Calculated properties

PBE run on Li2BeCl4 (I-42m) finished: theoretical VBM–CBM gap = 6.1 eV
HSE06 run on RbNbS2 (P63/mmc) finished: theoretical VBM–CBM gap = 1.1 eV
r2SCAN run on ordered Cd0.5Zn0.5S (Pna21) finished: formation enthalpy = -0.9 eV per atom
r2SCAN+U run on Li3Ni2TaO6 (Fddd) finished: maximum altermagnetic spin splitting = 0.20 eV, stabilization energy of the best altermagnetic state over the best non-altermagnetic state = 3.0 meV per magnetic atom
r2SCAN+U run on ZnNi2O4 (I41/amd) finished: formation enthalpy = -1.2 eV per atom
r2SCAN run on RbBaAuC4 (R3m) finished: ε∞ (r2SCAN) = 2.92
r2SCAN run on Zr2SnGeTe2 (P4/nmm) finished: net magnetization = 0.0 Bohr magnetons per atom
r2SCAN+U run on Cs7Ni2F11 (I4/mmm) finished: formation enthalpy = -2.7 eV per atom
r2SCAN+rVV10 run on Sr(OH)F (P-421m) finished: theoretical VBM–CBM gap = 5.5 eV
r2SCAN+U run on Ba2Sr3Mn5O15 (P4/mmm) finished: mass density = 6.16 g cm⁻³, signed distance to the hull of all other phases (positive above) = 86 meV/atom
r2SCAN+D4 run on YOBr (P4/nmm) finished: mass density = 4.99 g cm⁻³, signed distance to the hull of all other phases (positive above) = -98 meV/atom
HSEsol run on Na4SI2 (I4/mmm) finished: theoretical direct gap Eg^dir = 3.49 eV, theoretical electronic band gap Eg with SOC included = 3.38 eV, mass density = 2.88 g cm⁻³, signed distance to the hull of all other phases (positive above) = 50 meV/atom
r2SCAN run on CoNiAl2 (P4/mmm) finished: bulk modulus = 175 GPa
r2SCAN run on NaUN2 (C2/c) finished: volume per atom = 15 Å^3/atom
r2SCAN+rVV10 run on Sr2Cu3O4I2 (I4/mmm) finished: volume per atom = 20 Å^3/atom
r2SCAN+D4 run on ScTeBr (Pmmn) finished: mass density = 4.56 g cm⁻³
r2SCAN run on NbTcO4 (P21) finished: maximum local moment m_max = 1.08 Bohr magnetons, magnetic polarization J = 0.00 T, energy change from FM to the most stable non-FM ordering = -169 meV per magnetic atom
r2SCAN run on MgPd3HgIn (P4/nmm) finished: volume per atom = 17 Å^3/atom
PBE run on ZnNiMn2F8 (Immm) finished: maximum local moment m_max = 4.15 Bohr magnetons, magnetic polarization J = 0.61 T, energy change from FM to the most stable non-FM ordering = -67 meV per magnetic atom
r2SCAN run on MgAl7P7Te (Pmc21) finished: formation enthalpy = -0.7 eV per atom
r2SCAN run on YTi2Si2 (I4/mmm) finished: formation enthalpy = -0.8 eV per atom
PBE run on Pt5Sn2 (P4/mmm) finished: net magnetization = 0.0 Bohr magnetons per atom
r2SCAN+rVV10 run on Rb2Ba2BiI3 (R-3m) finished: volume per atom = 47 Å^3/atom
r2SCAN run on MnIr3Si2 (P21/m) finished: theoretical VBM–CBM gap = 0.0 eV